DFT results

Formula & Space group & System & Method & Result \\
\hline
rhombohedral Bi2Se3 & R-3m & +3% uniaxial strain along [1-100], other dimensions held & GFN1-xTB (tight binding) & energy relative to the unstrained cell 5.474 meV/atom; uniaxial stress, positive in tension 2.214 GPa \\
FePd4Ni4 & I4/mmm & +3% biaxial strain in the (110) plane, other dimensions held & PET-OMat-S (machine-learned potential) & energy relative to the unstrained cell 24.07 meV/atom; mean in-plane stress, positive in tension 9.299 GPa \\